{"formula": "beryllium dinitride", "sg": "P63/m", "xc": "r2SCAN+rVV10", "E_f [eV atom⁻¹]": -0.36}
{"formula": "Fe3As", "sg": "Fm-3m", "xc": "r2SCAN meta-GGA", "largest atomic magnetic moment [Bohr magnetons]": 2.82, "magnetization [T]": 1.80, "unsigned degree of spin polarisation at E_F [%]": 51}
{"formula": "Co4O(PO4)2Cl", "sg": "C2", "xc": "r2SCAN+U", "largest atomic magnetic moment [Bohr magnetons]": 2.80, "magnetization [T]": 0.12, "energy advantage of parallel spin alignment over the best alternative arrangement [meV per magnetic atom]": -51}
{"formula": "MnNi6Ge", "sg": "Fm-3m", "xc": "r2SCAN+rVV10", "volume [A^3/atom]": 11.0}
{"formula": "NiMn2GeO6", "sg": "R3", "xc": "r2SCAN+rVV10", "E_f [eV atom⁻¹]": -1.87}
{"formula": "Rb2BiO3", "sg": "C2", "xc": "r2SCAN meta-GGA", "volumetric mass density [g/cm^3]": 6.26, "energy above the convex hull of competing phases [meV per atom]": 57, "cohesive energy E_c [eV atom⁻¹]": 3.41}
{"formula": "niobium monoarsenide", "sg": "I41md", "xc": "DFT (PBE)", "E_f [eV atom⁻¹]": -0.69}
{"formula": "Na2CoF6", "sg": "P42/mnm", "case": "bands: r2scan", "xc": "r2SCAN meta-GGA", "frontier d-electron bandwidth W [eV]": 3.09, "dominant hopping parameter t for the frontier d bands [eV]": 0.050, "energy spread of the frontier d-orbital levels [eV]": 2.95}
{"formula": "Li2LuAlO4", "sg": "I-42m", "xc": "r2SCAN meta-GGA", "ε_∞ (r2SCAN)": 3.38}
{"formula": "CsCr3S5", "sg": "C2/m", "xc": "DFT (PBE)", "net spin moment [μB/atom]": 0.00}
{"formula": "Hf2Ni", "sg": "Pnma", "xc": "r2SCAN meta-GGA", "bulk modulus [GPa]": 137}
{"formula": "TaMoO4", "sg": "C2/m", "xc": "r2SCAN meta-GGA", "largest atomic magnetic moment [Bohr magnetons]": 1.04, "magnetization [T]": 0.00, "energy advantage of parallel spin alignment over the best alternative arrangement [meV per magnetic atom]": -171}
{"formula": "GdRhC6", "sg": "P-62m", "xc": "r2SCAN meta-GGA", "E_f [eV atom⁻¹]": -0.15}
{"formula": "BaIrP", "sg": "P213", "xc": "r2SCAN meta-GGA", "shear modulus [GPa]": 36, "modulus of elasticity [GPa]": 97}
{"formula": "Fe4Co3Ga", "sg": "R-3m", "xc": "r2SCAN meta-GGA", "net spin moment [μB/atom]": 1.95}
{"formula": "LiPbInO4", "sg": "Imma", "xc": "r2SCAN meta-GGA", "theoretical energy band gap [eV]": 1.67}
{"formula": "NdMo2SiC", "sg": "Cmcm", "xc": "DFT (PBE)", "E_f [eV atom⁻¹]": -0.38}
{"formula": "Li2Au3Zn2", "sg": "I213", "xc": "DFT (PBE)", "E_f [eV atom⁻¹]": -0.34}
{"formula": "Sr2Os3B5", "sg": "C2", "xc": "r2SCAN meta-GGA", "net spin moment [μB/atom]": 0.00}
{"formula": "Li9Mn2N8", "sg": "Pmm2", "xc": "DFT (PBE)", "net spin moment [μB/atom]": 0.05}
{"formula": "D019 Co3Pt", "xc": "DFT (PBEsol)", "net spin moment [μB/atom]": 1.39}
{"formula": "sodium acid fluoride", "sg": "I-4m2", "case": "ISPIN = 1", "xc": "DFT (PBE)", "volumetric mass density [g/cm^3]": 1.53, "cohesive energy E_c [eV atom⁻¹]": 3.61, "observed": "NaHF2 (R-3m): density = 2.14 g/cm³"}
{"formula": "Rb5K2Pb8", "sg": "R-3m", "xc": "r2SCAN meta-GGA", "net spin moment [μB/atom]": 0.06}
{"formula": "CsNaAg4Te3", "sg": "P4/mmm", "xc": "DFT (PBE)", "E_f [eV atom⁻¹]": -0.42}